Simulation summary

revPBE0 gives orthorhombic AlNbO4 (Pnc2) a calculated bandgap of 5.56 eV.
r²SCAN predicts that tetragonal CuIn2PSe2 (I-4m2) has a cell length a of 4.150 angstrom, a c-axis lattice parameter of 17.41 angstrom, a density ρ of 5.341 g/cc, a mean nearest-neighbour distance of 2.489 angstrom, a shortest P–X distance (X in the first shell) of 2.549 angstrom and a distance from P to its farthest first-shell neighbor of 2.549 angstrom.
r²SCAN gives V3IrGeSi3 (R3) a DOS within ~0.2 eV of EF of 0.609 states/eV per atom.
GGA-PBEsol predicts that tetragonal Ta3W2Cu (P4/mmm) has a bulk elastic modulus of 232 GPa.
GGA-PBEsol predicts that hexagonal LuAuGe (P63mc) has a ρλ along the c-axis of 116.5 10⁻¹⁶ Ω m².
HSE gives ZrTaMo2Ge2 (P4mm) (remark: without LO-TO splitting) a highest Γ-point phonon frequency of 279 cm⁻¹.
rVV10 gives CdSn2I4Br2 (C2/m) (remark: doubtful) a hole effective mass mh* harmonically averaged over directions of 0.845 m_0.
r2SCAN+D3(BJ) gives 2H-NbS2 (+2.4% biaxial (0001) strain at constant perpendicular cell length) a lowest optical-branch frequency at the BZ center (negative for an imaginary mode) of 31.27 cm⁻¹.
r²SCAN gives stishovite (SiO2) (P42/mnm) (-1% uniaxial strain along [100]) a strain energy per atom of 0.951 meV atom⁻¹ and an axial stress under uniaxial loading (tensile positive) of -3.529 GPa.
HSE predicts that tetragonal BaPt3Ga4 (P4/mmm) has a second-order elastic constant C33 of 114.1 GPa, a second-order elastic constant C44 of 30.66 GPa, a Voigt-Reuss-Hill Poisson ratio ν_VRH of 0.375, a vL (polycrystal) of 3.328 km/s, a transverse elastic wave velocity in the polycrystal of 1.486 km/s and an elastic-constant Debye temperature TD of 184.1 K.
GGA-PBEsol gives monoclinic Cd4Zn2SeS3Te2 (C2) (-4.5% biaxial (001) strain at constant perpendicular cell length) a calculated bandgap of 0.78 eV.
PET-OMAD-S (machine-learned potential) predicts that MgHgPb2P4 (I-4) has a volume per atom of 26.3 Å3/atom.
WC gives tetragonal ScZrSi2P2 (P4mm) a DOS within ~0.2 eV of EF of 0.484 states/eV per atom.
WC predicts that bixbyite In2O3 (Ia-3) (remark: doubtful: it includes the strain energy of another functional's geometry) has an E_form of -1.66 eV atom⁻¹. Experiment gives it a formation enthalpy of -930.9 kJ/mol (298 K).
r²SCAN predicts that YMgLa2 (Fm-3m) (on the lattice of CaMgLa2) has a mean nearest-neighbour distance of 3.571 angstrom and an average of the 8 shortest interatomic distances from the Y site of 3.571 angstrom.
r²SCAN predicts that hexagonal IrPd (P-6m2) (remark: without LO-TO splitting) has a highest Γ-point phonon frequency of 206 cm⁻¹.
HSE predicts that trigonal Ni3Al2Sn (P-3m1) has a second-order elastic constant C33 of 244.6 GPa, a second-order elastic constant C44 of 50.89 GPa, a Voigt-Reuss-Hill Poisson ratio ν_VRH of 0.340, a vL (polycrystal) of 5.641 km/s, a transverse elastic wave velocity in the polycrystal of 2.775 km/s and an elastic-constant Debye temperature TD of 395.1 K.
HSE gives trigonal MgCo3Mn6O16 (P3m1) (remark: not the ground state) a largest on-site spin moment of 2.780 Bohr magnetons.
r²SCAN gives trigonal TaTi2SiC4 (P3m1) (-1.6% axial strain in the [0001] direction) (remark: without LO-TO splitting) a highest Γ-point phonon frequency of 776 cm⁻¹.
rSCAN predicts that cubic HfTa3C4 (Pm-3m) has a DOS within ~0.2 eV of EF of 0.270 states/eV per atom.
HSE predicts that TiCu4Al (Cmmm) has a volume per atom of 12.9 Å3/atom.
r²SCAN predicts that VRh (Cmmm) has an E_form of -0.44 eV atom⁻¹.
GGA-PBEsol gives CsTaOBrF3 (P1) (remark: doubtful) a hole effective mass mh* harmonically averaged over directions of 7.492 m_0.
GGA-PBEsol gives cubic NiAu2Zn (Fm-3m) (remark: without LO-TO splitting) a highest Γ-point phonon frequency of 183 cm⁻¹.